Simulation summary

- Ba3Pd4Au4 (I-42m): HSE06 hybrid DFT density of states within about 0.4 eV of the Fermi level 0.133 states/eV per atom
- Al5NP3As (Imm2): HSE12 calculated band gap 2.14 eV
- CaOBr, two-dimensional crystal: r2SCAN+rVV10 calculated widest gap near the Fermi level 3.364 eV, calculated gap between filled and empty levels 3.364 eV
- In3Se2S2 (C2/m), (010) surface, 3.9 Å film: r2SCAN+D3(BJ)-ATM surface energy 0.45 J/m²
- La2AsSe (I41/amd), neutral Se vacancy, 32-atom cell, from the pure elements: r2SCAN meta-GGA defect formation energy 5.20 eV
- ZnCd4STe4 (100) surface (Imm2), 4.4 Å film: HSE06 hybrid DFT electron affinity 3.28 eV
- Au8Cr (100) surface (I4/mmm), 8.6 Å film: PET-OMat-S (machine-learned potential) surface energy 0.91 J/m²
- Bi8O8Te3S (P4/mmm): MACE-MPA-0 (machine-learned potential) volume 19.9 Å³ per atom